First-principles data

crystal  space group  method  result
La2Pt3AuAl4  P-4m2  r²SCAN  hyperbolic window width 0.00 eV; average interband ε₂ between 800 and 2500 nm 38
C14H10CuN6O4  Cc, #9  r²SCAN+rVV10  electron effective mass m_n* (density of states) 6.3 m₀; N_C (300 K) 4e+20 cm⁻³; energy separation to the next conduction band of the same spin 0.02 eV; energy separation to the opposite-spin conduction band minimum 1.29 eV; hole effective mass m_h* 2.9 m₀; hole DOS effective mass 2.8 m₀